DFT-r2SCAN gives interstitial cobalt in trigonal Hf2TiC3 (P-3m1, No. 164) a change of the cell's net moment with one Co atom added of 1.34 μB.